Relaxed structures from a DFT study of Zr on Si's site at the 90° Shockley partial in Si (Fd-3m)

They can include metastable forms and reference structures, such as a clean host or a free molecule. Learned potentials proposed many of the starting structures, and made any amorphous part.

The defect in the dipole's cell (Si575Zr, charge +2), relaxed in r2SCAN:
576
Lattice="18.8602 -18.9094 0.0129 21.0645 18.9094 -0.0214 0 0 15.3992" pbc="T T T"
Si 19.637 -16.156 0.01
Si 21.828 -15.352 0.014
Si 21.732 -12.992 0.011
Si 17.27 -12.232 0.009
Si 23.919 -12.162 0.012
Si 10.543 -9.885 0.007
Si 17.248 -9.861 0.01
Si 23.897 -9.818 0.011
Si 19.477 -9.066 0.011
Si 19.516 -6.702 0.015
Si 26.129 -6.699 0.011
Si 8.265 -5.889 0.006
Si 15.068 -5.911 0.006
Si 21.744 -5.906 0.014
Si 28.342 -5.946 0.031
Si 15.17 -3.541 0.008
Si 21.854 -3.546 0.02
Si 3.688 -2.758 0.012
Si 17.444 -2.765 0.011
Si 24.087 -2.75 0.019
Si 17.741 -0.412 0.021
Si 24.341 -0.397 0.017
Si 1.09 0.391 0.013
Si 19.977 0.397 0.008
Si 26.593 0.386 -0.001
Si 33.996 2.59 0.029
Si 26.948 2.731 0.021
Si 7.34 2.791 0.001
Si 20.251 2.751 0.015
Si 13.743 2.893 0.02
Si 22.496 3.548 0.019
Si 15.951 3.603 0.012
Si 29.324 5.844 0.032
Si 16.014 5.94 0.01
Si 22.609 5.908 0.01
Si 31.58 6.614 -0.001
Si 18.221 6.718 0.004
Si 24.85 6.687 0.016
Si 11.646 9.076 -0.011
Si 18.244 9.07 -0.002
Si 24.889 9.053 0.004
Si 13.856 9.834 0.019
Si 20.456 9.85 -0.004
Si 27.125 9.831 0.011
Si 13.84 12.169 0.041
Si 20.426 12.207 -0.014
Si 27.107 12.206 -0.004
Si 22.637 12.994 -0.012
Si 22.541 15.353 -0.019
Si 28.393 -3.61 0.063
Si 30.602 -2.907 0.114
Si 3.354 -0.399 0.071
Si 7.635 0.427 0.069
Si 29.256 3.458 0.08
Si 13.352 0.609 0.268
Si 31.015 -0.643 0.559
Si 11.137 0.614 1.258
Si 33.301 -0.584 1.572
Si 11.725 -3.434 1.806
Si 10.576 2.866 1.762
Si 16.313 -16.162 1.925
Si 18.517 -15.354 1.933
Si 18.413 -12.997 1.932
Si 25.021 -12.958 1.923
Si 13.884 -12.277 1.928
Si 20.622 -12.204 1.933
Si 13.887 -9.881 1.924
Si 20.592 -9.845 1.934
Si 27.186 -9.815 1.911
Si 9.429 -9.053 1.937
Si 16.126 -9.077 1.936
Si 29.408 -9.094 1.93
Si 22.802 -9.044 1.937
Si 29.406 -6.776 1.941
Si 16.165 -6.698 1.942
Si 22.833 -6.691 1.94
Si 9.439 -6.646 1.925
Si 18.412 -5.916 1.941
Si 25.049 -5.909 1.935
Si 11.691 -5.835 1.867
Si 25.137 -3.555 1.947
Si 4.841 -3.535 1.941
Si 18.52 -3.549 1.949
Si 33.736 -2.874 1.869
Si 20.769 -2.754 1.945
Si 14.061 -2.709 1.912
Si 27.563 -0.422 1.945
Si 23.256 0.406 1.935
Si 37.744 0.399 1.907
Si 4.075 2.76 1.93
Si 16.964 2.75 1.941
Si 23.586 2.754 1.948
Si 32.704 3.364 1.912
Si 19.185 3.547 1.942
Si 6.229 3.607 1.904
Si 12.711 3.73 1.924
Si 32.706 5.781 1.911
Si 19.292 5.906 1.931
Si 25.964 5.892 1.943
Si 12.732 6.04 1.932
Si 14.949 6.739 1.934
Si 21.515 6.699 1.934
Si 8.341 6.77 1.865
Si 28.259 9.038 1.939
Si 14.955 9.068 1.938
Si 21.555 9.06 1.925
Si 23.779 9.848 1.926
Si 17.148 9.87 1.916
Si 17.109 12.223 1.895
Si 23.761 12.213 1.917
Si 19.317 12.981 1.915
Si 25.985 13.008 1.921
Si 19.217 15.328 1.901
Si 21.405 16.138 1.903
Si 21.107 18.498 1.918
Si 31.602 -6.011 2.004
Si 27.351 -2.783 1.973
Si 7.067 -2.71 1.952
Si 14.532 -0.378 2.015
Si 21.009 -0.395 1.952
Si 4.487 0.412 1.991
Si 16.75 0.394 1.971
Si 30.357 2.634 2.021
Si 25.867 3.523 1.962
Si 28.226 6.644 1.97
Si 31.575 -3.688 2.065
Si 6.798 -0.342 2.103
Si 29.778 0.327 2.295
Si 11.239 -0.347 3.465
Si 34.239 0.344 3.596
Si 36.559 -0.423 3.742
Si 9.468 3.683 3.697
Si 15.057 -13.02 3.85
Si 26.088 -9.069 3.844
Si 12.774 -9.045 3.842
Si 12.795 -6.643 3.823
Si 34.804 -3.589 3.837
Si 10.667 -2.656 3.755
Si 1.124 0.405 3.836
Si 26.502 0.374 3.846
Si 33.975 2.7 3.807
Si 13.682 2.781 3.832
Si 36.203 3.523 3.819
Si 9.446 6.008 3.768
Si 31.599 6.625 3.846
Si 18.234 9.049 3.838
Si 20.447 9.835 3.849
Si 20.421 12.191 3.839
Si 27.15 12.256 3.844
Si 16.019 12.972 3.836
Si 22.628 12.984 3.839
Si 22.528 15.342 3.827
Si 18.108 16.143 3.811
Si 19.642 -16.149 3.859
Si 21.832 -15.346 3.865
Si 21.728 -12.993 3.86
Si 17.281 -12.222 3.856
Si 23.923 -12.195 3.858
Si 10.545 -9.88 3.857
Si 17.258 -9.855 3.857
Si 23.887 -9.85 3.859
Si 19.483 -9.066 3.859
Si 19.52 -6.703 3.863
Si 26.092 -6.74 3.859
Si 28.309 -6.038 3.859
Si 15.056 -5.88 3.865
Si 21.744 -5.906 3.864
Si 8.329 -5.811 3.86
Si 28.327 -3.731 3.875
Si 15.131 -3.501 3.875
Si 21.849 -3.548 3.868
Si 8.318 -3.395 3.852
Si 3.667 -2.768 3.856
Si 24.073 -2.757 3.869
Si 17.423 -2.75 3.877
Si 3.35 -0.407 3.864
Si 17.713 -0.397 3.943
Si 24.285 -0.401 3.865
Si 13.435 0.421 3.909
Si 19.974 0.4 3.909
Si 26.967 2.704 3.896
Si 20.256 2.755 3.872
Si 7.293 2.891 3.857
Si 15.899 3.547 3.861
Si 22.501 3.55 3.872
Si 29.345 5.822 3.909
Si 15.992 5.9 3.857
Si 22.616 5.914 3.861
Si 18.202 6.694 3.852
Si 24.859 6.7 3.863
Si 11.641 6.772 3.855
Si 11.638 9.091 3.862
Si 24.905 9.072 3.852
Si 13.859 9.813 3.87
Si 27.146 9.867 3.855
Si 13.846 12.136 3.892
Si 30.467 -2.877 3.999
Si 29.305 3.423 3.97
Si 7.706 0.601 4.12
Si 29.903 -0.629 4.496
Si 9.91 0.603 5.124
Si 27.712 -0.608 5.572
Si 33.43 -0.426 5.622
Si 10.444 2.85 5.63
Si 11.716 -3.443 5.741
Si 37.702 0.39 5.665
Si 8.354 6.75 5.718
Si 17.125 12.165 5.747
Si 19.222 15.344 5.738
Si 21.413 16.145 5.747
Si 21.107 18.508 5.718
Si 16.291 -16.162 5.771
Si 18.503 -15.364 5.783
Si 18.405 -13.002 5.785
Si 25.018 -12.944 5.798
Si 13.936 -12.215 5.776
Si 20.616 -12.213 5.787
Si 20.584 -9.853 5.788
Si 13.914 -9.839 5.767
Si 27.192 -9.826 5.766
Si 9.43 -9.056 5.786
Si 16.148 -9.056 5.781
Si 22.793 -9.06 5.785
Si 29.4 -9.063 5.796
Si 9.439 -6.654 5.783
Si 16.183 -6.687 5.782
Si 22.819 -6.71 5.791
Si 29.4 -6.74 5.805
Si 31.61 -6.008 5.823
Si 18.427 -5.91 5.788
Si 25.03 -5.94 5.786
Si 11.686 -5.842 5.763
Si 25.095 -3.602 5.796
Si 4.822 -3.55 5.775
Si 18.537 -3.549 5.792
Si 27.305 -2.892 5.785
Si 20.786 -2.751 5.798
Si 33.709 -2.787 5.75
Si 7.036 -2.713 5.768
Si 14.023 -2.702 5.824
Si 21.069 -0.398 5.818
Si 4.326 0.406 5.818
Si 23.309 0.405 5.817
Si 16.947 2.748 5.794
Si 4.076 2.771 5.78
Si 23.593 2.757 5.797
Si 19.176 3.545 5.792
Si 25.863 3.533 5.799
Si 32.85 3.508 5.768
Si 6.235 3.629 5.801
Si 12.656 3.583 5.759
Si 12.699 5.93 5.768
Si 19.285 5.91 5.784
Si 25.965 5.9 5.789
Si 32.778 5.878 5.765
Si 14.916 6.686 5.78
Si 21.513 6.692 5.785
Si 28.221 6.668 5.804
Si 14.942 9.023 5.786
Si 21.552 9.054 5.776
Si 28.256 9.052 5.782
Si 17.145 9.821 5.764
Si 23.776 9.841 5.776
Si 23.753 12.206 5.765
Si 19.314 12.986 5.755
Si 25.976 12.996 5.766
Si 31.588 -3.686 5.864
Si 6.534 -0.377 5.882
Si 16.59 0.402 5.867
Si 30.625 2.684 5.865
Si 14.267 -0.339 5.958
Si 31.257 0.381 6.081
Si 9.819 -0.378 7.31
Si 34.548 0.375 7.493
Si 34.829 -3.638 7.643
Si 10.416 -2.687 7.597
Si 36.744 -0.418 7.623
Si 26.811 0.338 7.608
Si 9.464 3.676 7.59
Si 9.438 6.001 7.646
Si 19.631 -16.154 7.711
Si 21.824 -15.353 7.716
Si 15.065 -13.007 7.707
Si 21.73 -12.992 7.714
Si 17.286 -12.211 7.713
Si 23.918 -12.161 7.715
Si 10.55 -9.874 7.714
Si 17.26 -9.843 7.712
Si 23.897 -9.817 7.714
Si 12.785 -9.064 7.696
Si 19.486 -9.056 7.714
Si 26.106 -9.034 7.692
Si 12.818 -6.677 7.676
Si 19.525 -6.692 7.719
Si 26.133 -6.692 7.711
Si 8.266 -5.891 7.707
Si 15.073 -5.904 7.71
Si 21.753 -5.899 7.719
Si 28.347 -5.929 7.729
Si 28.4 -3.585 7.738
Si 8.192 -3.516 7.697
Si 15.175 -3.536 7.713
Si 21.866 -3.537 7.727
Si 3.684 -2.758 7.713
Si 17.45 -2.76 7.719
Si 24.103 -2.746 7.723
Si 17.754 -0.409 7.734
Si 24.482 -0.404 7.681
Si 1.079 0.392 7.712
Si 19.998 0.396 7.73
Si 27.021 2.702 7.682
Si 34.008 2.692 7.69
Si 7.338 2.79 7.702
Si 20.255 2.752 7.718
Si 13.741 2.893 7.722
Si 29.324 3.444 7.724
Si 22.501 3.544 7.72
Si 36.218 3.537 7.692
Si 15.948 3.605 7.714
Si 29.355 5.836 7.71
Si 16.012 5.942 7.712
Si 22.612 5.905 7.712
Si 31.606 6.634 7.692
Si 11.642 6.747 7.688
Si 18.217 6.725 7.709
Si 24.853 6.684 7.712
Si 11.64 9.072 7.697
Si 18.24 9.078 7.707
Si 24.891 9.051 7.703
Si 13.858 9.806 7.708
Si 27.126 9.833 7.707
Si 20.453 9.853 7.697
Si 13.847 12.131 7.721
Si 20.422 12.21 7.687
Si 27.107 12.207 7.695
Si 16.034 12.939 7.665
Si 22.633 12.998 7.689
Si 22.534 15.357 7.682
Si 18.124 16.127 7.659
Si 30.617 -2.868 7.822
Si 3.347 -0.399 7.772
Si 7.635 0.426 7.77
Si 13.349 0.61 7.97
Si 31.175 -0.613 8.227
Si 11.135 0.614 8.959
Si 33.379 -0.631 9.215
Si 11.724 -3.434 9.508
Si 10.575 2.866 9.463
Si 16.305 -16.169 9.632
Si 18.51 -15.358 9.638
Si 18.411 -12.999 9.636
Si 25.022 -12.955 9.625
Si 13.888 -12.277 9.633
Si 20.621 -12.203 9.638
Si 13.891 -9.88 9.629
Si 20.596 -9.843 9.637
Si 27.188 -9.809 9.615
Si 9.431 -9.054 9.64
Si 16.129 -9.075 9.64
Si 29.404 -9.076 9.635
Si 22.807 -9.037 9.641
Si 29.407 -6.752 9.647
Si 16.171 -6.695 9.645
Si 22.847 -6.683 9.644
Si 9.44 -6.647 9.629
Si 18.418 -5.912 9.645
Si 25.065 -5.895 9.639
Si 11.69 -5.835 9.57
Si 4.838 -3.535 9.641
Si 25.167 -3.541 9.648
Si 33.792 -2.906 9.587
Si 14.06 -2.709 9.614
Si 23.381 0.389 9.625
Si 37.701 0.387 9.594
Si 23.616 2.746 9.633
Si 4.074 2.76 9.63
Si 16.963 2.754 9.643
Si 32.715 3.357 9.617
Si 25.897 3.502 9.62
Si 6.228 3.61 9.605
Si 19.185 3.55 9.641
Si 12.709 3.731 9.625
Si 32.717 5.777 9.612
Si 19.29 5.91 9.633
Si 25.977 5.877 9.625
Si 12.732 6.04 9.635
Si 28.235 6.643 9.642
Si 14.948 6.741 9.637
Si 21.515 6.7 9.632
Si 8.341 6.775 9.568
Si 28.261 9.036 9.629
Si 14.954 9.07 9.643
Si 21.554 9.062 9.624
Si 23.778 9.849 9.624
Si 17.146 9.876 9.633
Si 17.105 12.23 9.635
Si 23.758 12.214 9.616
Si 19.312 12.99 9.612
Si 25.983 13.007 9.62
Si 19.206 15.339 9.601
Si 21.398 16.141 9.606
Si 21.078 18.499 9.609
Si 31.625 -6.057 9.678
Si 31.639 -3.752 9.709
Si 18.532 -3.544 9.654
Si 27.389 -2.767 9.669
Si 7.064 -2.71 9.652
Si 20.787 -2.749 9.651
Si 14.53 -0.378 9.716
Si 21.088 -0.397 9.651
Si 27.696 -0.423 9.653
Si 4.483 0.412 9.69
Si 16.746 0.397 9.672
Si 30.377 2.657 9.696
Si 6.795 -0.343 9.803
Si 29.915 0.34 9.914
Si 11.236 -0.346 11.164
Si 34.181 0.148 11.302
Si 9.469 3.686 11.397
Si 12.772 -9.052 11.545
Si 26.106 -9.036 11.547
Si 12.794 -6.648 11.526
Si 10.664 -2.655 11.454
Si 36.545 -0.435 11.461
Si 1.109 0.401 11.528
Si 33.941 2.56 11.491
Si 13.682 2.781 11.531
Si 36.167 3.452 11.539
Si 9.449 6.013 11.468
Si 31.591 6.606 11.539
Si 24.865 6.691 11.547
Si 18.232 9.052 11.548
Si 24.907 9.066 11.544
Si 20.445 9.84 11.548
Si 27.147 9.861 11.549
Si 20.416 12.197 11.537
Si 27.149 12.253 11.541
Si 22.626 12.984 11.538
Si 22.522 15.342 11.529
Si 18.1 16.137 11.522
Si 19.644 -16.149 11.559
Si 21.834 -15.342 11.566
Si 15.03 -13.074 11.553
Si 21.734 -12.986 11.562
Si 17.259 -12.249 11.559
Si 23.93 -12.182 11.56
Si 10.547 -9.89 11.563
Si 17.249 -9.875 11.559
Si 23.903 -9.831 11.561
Si 19.478 -9.073 11.561
Si 19.525 -6.706 11.564
Si 26.133 -6.697 11.564
Si 15.053 -5.883 11.566
Si 21.753 -5.901 11.566
Si 28.346 -5.95 11.572
Si 8.326 -5.81 11.56
Si 28.418 -3.617 11.581
Si 15.13 -3.503 11.575
Si 21.875 -3.541 11.572
Si 34.759 -3.508 11.638
Si 8.316 -3.394 11.551
Si 30.62 -2.894 11.636
Si 3.663 -2.768 11.556
Si 17.423 -2.75 11.575
Si 24.112 -2.744 11.574
Si 3.34 -0.407 11.56
Si 17.723 -0.397 11.631
Si 24.406 -0.395 11.592
Si 13.431 0.422 11.607
Si 19.992 0.397 11.585
Si 26.673 0.387 11.592
Si 26.967 2.734 11.584
Si 20.265 2.752 11.563
Si 7.295 2.893 11.556
Si 22.513 3.545 11.554
Si 29.271 3.461 11.619
Si 15.898 3.552 11.562
Si 29.332 5.844 11.594
Si 15.99 5.906 11.561
Si 22.621 5.91 11.552
Si 18.202 6.697 11.555
Si 11.643 6.781 11.555
Si 11.642 9.103 11.562
Si 13.863 9.825 11.575
Si 13.853 12.148 11.601
Si 16.007 13.034 11.569
Si 31.013 -0.597 11.775
Si 7.706 0.603 11.819
Si 9.909 0.605 12.823
Si 10.445 2.851 13.329
Si 11.714 -3.444 13.439
Si 37.705 0.367 13.369
Si 8.361 6.761 13.417
Si 19.216 15.341 13.444
Si 21.113 18.503 13.422
Si 16.297 -16.191 13.472
Si 18.504 -15.369 13.483
Si 18.404 -13.008 13.484
Si 25.024 -12.937 13.497
Si 13.891 -12.288 13.477
Si 20.616 -12.209 13.486
Si 13.886 -9.887 13.466
Si 20.591 -9.847 13.487
Si 27.205 -9.811 13.464
Si 9.426 -9.058 13.484
Si 16.126 -9.087 13.48
Si 22.804 -9.043 13.483
Si 29.411 -9.034 13.492
Si 9.436 -6.655 13.481
Si 16.17 -6.709 13.479
Si 22.843 -6.686 13.491
Si 29.426 -6.704 13.505
Si 31.638 -5.956 13.531
Si 18.417 -5.923 13.484
Si 25.062 -5.897 13.488
Si 11.683 -5.843 13.461
Si 4.823 -3.551 13.473
Si 18.533 -3.558 13.487
Si 25.165 -3.544 13.501
Si 20.783 -2.755 13.49
Si 27.402 -2.802 13.515
Si 7.035 -2.711 13.466
Si 14.021 -2.703 13.521
Si 33.682 -2.394 13.472
Si 27.73 -0.466 13.538
Si 21.064 -0.401 13.497
Si 4.324 0.407 13.513
Si 23.3 0.408 13.489
Zr 32.745 0.483 13.479
Si 16.95 2.747 13.489
Si 4.079 2.773 13.478
Si 23.585 2.76 13.492
Si 32.759 3.35 13.479
Si 19.181 3.542 13.483
Si 25.851 3.543 13.496
Si 6.239 3.634 13.499
Si 12.657 3.585 13.457
Si 32.713 5.787 13.47
Si 12.701 5.932 13.465
Si 19.29 5.905 13.48
Si 25.956 5.906 13.486
Si 14.915 6.697 13.485
Si 21.517 6.691 13.477
Si 28.212 6.669 13.504
Si 14.938 9.037 13.495
Si 21.554 9.053 13.471
Si 28.251 9.052 13.482
Si 17.14 9.836 13.47
Si 23.779 9.837 13.471
Si 17.111 12.185 13.458
Si 23.754 12.202 13.462
Si 19.31 12.985 13.459
Si 25.977 12.993 13.464
Si 21.411 16.14 13.454
Si 31.694 -3.624 13.566
Si 6.532 -0.376 13.579
Si 16.588 0.402 13.553
Si 30.382 2.609 13.569
Si 14.266 -0.34 13.652
Si 30.014 0.255 13.863
Si 9.819 -0.377 15.009
Si 34.754 -3.547 15.278
Si 10.415 -2.686 15.295
Si 34.619 0.251 15.279
Si 9.466 3.678 15.288
Si 9.441 6.003 15.343
Si 15.043 -13.045 15.405
Si 12.777 -9.075 15.392
Si 26.105 -9.038 15.388
Si 12.814 -6.684 15.371
Si 8.191 -3.514 15.394
Si 36.816 -0.457 15.353
Si 36.2 3.49 15.375
Si 11.646 6.75 15.383
Si 16.015 13.008 15.357
Si 18.107 16.095 15.376
